Simulation summary

| Crystal | System | Functional | Remark | Result |
|---|---|---|---|---|
| reaction N2H4* → 2 NH2* on Ru(10-15) precovered with 1.2 chd per nm² | 1.69 nm² cell, chd: 1,3-cyclohexadiene | harmonic transition-state theory on rev-vdW-DF2 | this method missed its lab check on clean surfaces' barriers; any barrier to entering the layer is left out | log10 of the reactive sticking coefficient at 300 °C, neglecting site blocking by the layer 0.0 |
| the reaction Ru(C6H6)(chd)* → Ru(cyclo[CCHCHCHCHCH])(chd)* + H* on Al-terminated RuAl(100) precovered with 4.3 C2H5 per nm² | 1.61 nm² cell, chd: 1,3-cyclohexadiene | harmonic transition-state theory on RPBE//rev-vdW-DF2 | the barrier may be too high, as the path starts above the reactants' lowest state; the barrier may be too low, as DFT didn't follow the whole path; may be too fast, as any rise to the separated fragments isn't counted | log10 of the reactive sticking coefficient at 300 °C, neglecting site blocking by the layer -40.4 |
| the reaction Rh(acac)(cod)* → Rh(acac)* + cod* on Rh(111) precovered with 5.1 H per nm² | 1.57 nm² cell, acac: acetylacetonate, cod: 1,5-cyclooctadiene | harmonic transition-state theory on r2SCAN+rVV10//rev-vdW-DF2 | the same calculation in rev-vdW-DF2 missed its lab check on clean surfaces' barriers; any barrier to entering the layer is left out; only an estimate, as no saddle converged; the slab's lower magnetic state isn't used; may be too fast, as any rise to the separated fragments isn't counted | log10 of the reactive sticking coefficient at 300 °C, neglecting site blocking by the layer 0.0 |
| H2* dissociation to 2 H* on the Ir(211) surface covered with 2.2 EtCp per nm² | slab cell with a surface area of 1.82 nm² | harmonic transition-state theory on r2SCAN+rVV10//rev-vdW-DF2 | the same calculation in rev-vdW-DF2 missed its lab check on clean surfaces' barriers; any barrier to entering the layer is left out; the saddle is mainly another motion than the bond's breaking | log10 of the reactive sticking coefficient at 300 °C, neglecting site blocking by the layer -0.9 |
| the reaction ScCp3* → Sc(cyclo[CCHCHCHCH])Cp2* + H* on Al/Sc-terminated Al3Sc(111) precovered with 10.3 Sc per nm² | 2.03 nm² cell | harmonic transition-state theory on RPBE//rev-vdW-DF2 | the barrier may be far too high, as the top wasn't joined to the reactant; no saddle, as the path falls straight to the products; may be too fast, as any rise to the separated fragments isn't counted; further bonds break past the saddle | log10 of the reaction probability per incident gas molecule at 300 °C 0.0 |
| reaction SiH3CH3* → SiH2CH3* + H* on Si-terminated C54-TiSi2(111) precovered with 3.9 (Cp) per nm² | slab cell with a surface area of 1.82 nm² | harmonic transition-state theory on RPBE//rev-vdW-DF2 | the layer has a lower arrangement that the search missed | log10 of the reactive sticking coefficient at 300 °C, neglecting site blocking by the layer -21.9 |
| the reaction SiHCl3* → SiHCl2* + Cl* on Si-terminated NbSi2(10-12) precovered with 16.9 Nb per nm² | 1.53 nm² cell | harmonic transition-state theory on optB88-vdW//rev-vdW-DF2 | the same calculation in rev-vdW-DF2 missed its lab check on clean surfaces' barriers; the surface itself rearranges; counts from the reactant's rearranged layer; the layer is metastable; the path may rise further; only an estimate, as no saddle converged; may be too fast, as any rise to the separated fragments isn't counted; a reactant or product has no intact minimum | log10 of the reaction probability per incident gas molecule at 300 °C 0.0 |
| Mo((CH3)3CN)2(N(CH3)2)2* → Mo(CH3C(CH2)(CH3)N)((CH3)3CN)(N(CH3)2)2* + H* step on Mo(321) with a preadsorbed CH3 layer of 5.4 nm⁻² | slab cell with a surface area of 1.67 nm² | harmonic transition-state theory on r2SCAN+rVV10//rev-vdW-DF2 | the same calculation in rev-vdW-DF2 missed its lab check on clean surfaces' barriers; the layer rearranges into a higher form than its reference, and a lower one may exist; the search may have missed a lower arrangement of the layer; may be too fast, as any rise to the separated fragments isn't counted | log10 of the reactive sticking coefficient at 300 °C, neglecting site blocking by the layer 0.0 |
| step SiH2Cl2* → SiHCl2* + H* on Si-precovered CsCl-type RuSi(110) (Ru/Si termination, 14.4 Si nm⁻²) | slab cell with a surface area of 0.97 nm² | harmonic transition-state theory on RPBE//rev-vdW-DF2 | - | log10 of the reaction probability per incident gas molecule at 300 °C -12.3 |
| H loss from SiH3N(CH3)2* to give SiH2N(CH3)2* and H* on the Si-terminated (110) facet of Mo3Si already carrying 14.8 F adatoms per nm² | slab cell with a surface area of 1.35 nm² | harmonic transition-state theory on RPBE//rev-vdW-DF2 | the surface itself rearranges; counts from the reactant's rearranged layer; the top may be too high, as its layer is in a higher form than the reactant's; may include a further rebuilding of the surface; any barrier to entering the layer is left out; the saddle is mainly another motion than the bond's breaking; may be too fast, as any rise to the separated fragments isn't counted | log10 of the reactive sticking coefficient at 300 °C, neglecting site blocking by the layer -20.6 |
| the reaction SiH2I2* → SiH2I* + I* on Si-terminated tetragonal WSi2(112) precovered with 5.6 I per nm² | 1.24 nm² cell | harmonic transition-state theory on optB88-vdW//rev-vdW-DF2 | the same calculation in rev-vdW-DF2 missed its lab check on clean surfaces' barriers; the layer has a lower arrangement that the search missed; the surface itself rearranges; the layer rearranges into a higher form than its reference, and a lower one may exist; may include a further rebuilding of the surface | log10 of the reactive sticking coefficient at 300 °C, neglecting site blocking by the layer -16.4 |
| reaction AlH3(N(CH3)3)* → AlH2(N(CH3)3)* + H* on Al-terminated Al3Ta(110) precovered with 5.7 I per nm² | slab cell with a surface area of 1.4 nm² | harmonic transition-state theory on rev-vdW-DF2 | this method missed its lab check on clean surfaces' barriers; the layer rearranges into a higher form than its reference, and a lower one may exist; any barrier to entering the layer is left out; may be too fast, as any rise to the separated fragments isn't counted | log10 of the reactive sticking coefficient at 300 °C, neglecting site blocking by the layer 0.0 |
| reaction Ni(CH2CHCH2)(Cp)* → Ni(CH2CHCH2)* + (Cp)* on Ni/Si-terminated NiSi(111) precovered with 2.6 H per nm² | slab cell with a surface area of 1.16 nm² | harmonic transition-state theory on RPBE//rev-vdW-DF2 | the barrier may be too high, as the path starts above the reactants' lowest state; the layer rearranges into a higher form than its reference, and a lower one may exist; DFT didn't follow the whole path; may be too fast, as any rise to the separated fragments isn't counted | log10 of the reactive sticking coefficient at 300 °C, neglecting site blocking by the layer -12.5 |
| elementary step Co(CH2CHCH2)(CO)3* → Co(CH2CHCH)(CO)3* + H* on CoSi(100) (Co/Si termination) precovered with 15.4 H nm⁻² | slab cell with a surface area of 1.56 nm² | harmonic transition-state theory on rev-vdW-DF2 | this method missed its lab check on clean surfaces' barriers; may be too fast, as any rise to the separated fragments isn't counted | log10 of the reactive sticking coefficient at 300 °C, neglecting site blocking by the layer -4.9 |
| reaction TiCpCl3* → Ti(cyclo[CCHCHCHCH])Cl3* + H* on Al-terminated γ-TiAl(110) precovered with 7.3 CH3 per nm² | slab cell with a surface area of 1.37 nm² | harmonic transition-state theory on RPBE//rev-vdW-DF2 | the barrier may be too high, as the path starts above the reactants' lowest state; the surface itself rearranges; counts from the reactant's rearranged layer; the top may be too high, as its layer is in a higher form than the reactant's; a lower path, on which other bonds change too, may exist; may be too fast, as any rise to the separated fragments isn't counted | log10 of the reactive sticking coefficient at 300 °C, neglecting site blocking by the layer -38.6 |
| the reaction SiH2I2* → SiHI2* + H* on Si-terminated NiSi2(111) precovered with 7.8 CO per nm² | 1.15 nm² cell | harmonic transition-state theory on RPBE//rev-vdW-DF2 | the layer has a lower arrangement that the search missed; the surface itself rearranges; counts from the reactant's rearranged layer; the top may be too high, as its layer is in a higher form than the reactant's; the layer is metastable | log10 of the reactive sticking coefficient at 300 °C, neglecting site blocking by the layer -16.5 |
| reaction SiH3N(CH3)2* → N(CH3)2* + SiH3* on Si-terminated MnP-type RhSi(011) (axes b < a < c) precovered with 10.1 F per nm² | slab cell with a surface area of 1.58 nm² | harmonic transition-state theory on optB88-vdW//rev-vdW-DF2 | the same calculation in rev-vdW-DF2 missed its lab check on clean surfaces' barriers; the layer has a lower arrangement that the search missed; the barrier may be far too high, as the path may not begin at the reactant's lowest pose; the surface itself rearranges; counts from the reactant's rearranged layer; the top may be too high, as its layer is in a higher form than the reactant's; may include a further rebuilding of the surface; any barrier to entering the layer is left out; only an estimate, as no saddle converged; may be too fast, as any rise to the separated fragments isn't counted; further bonds break past the saddle | log10 of the reactive sticking coefficient at 300 °C, neglecting site blocking by the layer -0.2 |
| the reaction Cu(P(CH3)3)(Cp)* → Cu(P(CH3)3)* + (Cp)* on Al-terminated θ-CuAl2(001) precovered with 6.0 C2H5 per nm² | 1.83 nm² cell | harmonic transition-state theory on optB88-vdW//rev-vdW-DF2 | the same calculation in rev-vdW-DF2 missed its lab check on clean surfaces' barriers; the saddle has no imaginary mode on a rigid slab; the surface itself rearranges; the layer rearranges into a higher form than its reference, and a lower one may exist; the search may have missed a lower arrangement of the layer; getting through the layer probably has a higher barrier; may be too fast, as any rise to the separated fragments isn't counted | log10 of the reactive sticking coefficient at 300 °C, neglecting site blocking by the layer -19.8 |
| the reaction Ti(N(CH3)2)2Cl2* → Ti(N(CH3)2)2Cl* + Cl* on Al-terminated Al3Ti(110) precovered with 17.1 Al per nm² | 1.4 nm² cell | harmonic transition-state theory on RPBE//rev-vdW-DF2 | may be too fast, as any rise to the separated fragments isn't counted | log10 of the reaction probability per incident gas molecule at 300 °C -12.8 |
| Si2H6* dissociation to SiH3SiH2* + H* on the (112) face of Si-terminated tetragonal MoSi2 carrying 9.7 CO per nm² | slab cell with a surface area of 1.24 nm² | harmonic transition-state theory on optB88-vdW//rev-vdW-DF2 | the same calculation in rev-vdW-DF2 missed its lab check on clean surfaces' barriers; the layer has a lower arrangement that the search missed; the surface itself rearranges; the layer rearranges into a higher form than its reference, and a lower one may exist; may include a further rebuilding of the surface; a lower path may have been missed; any barrier to entering the layer is left out | log10 of the reactive sticking coefficient at 300 °C, neglecting site blocking by the layer -21.5 |